First-principles data

amorphous InGaZnO4 of low density (4.75 g/cm³), O atom (neighbours Ga at 1.84 Å (which has 4 O), Zn at 1.98 Å (4 O), In at 2.11 Å (5 O); 3.14 Å from the defect) at an O vacancy (charge +2; the missing O was bonded to 2 In and 1 Ga; nearest metals In at 2.2 Å, Ga at 2.3 Å, Zn at 2.8 Å and In at 3.3 Å), 1 eV broadening, energy scale calibrated to ZnO's measured peak by r2SCAN with a full core hole (remark: such values missed their lab check; a learned potential made the glass; includes a lasting rearrangement of the glass) → E_onset (O K-edge, σ = 0.25 Mb) 531.83 eV, centroid energy of the O K-edge absorption spectrum between 528 and 548 eV 538.28 eV, position of the 1st of 3 absorption peaks at the O K edge 533.6 eV, O K-edge XAS peak position (peak 2 of 3) 535.7 eV, photon energy at the 3rd of 3 O K-edge absorption maxima 538.6 eV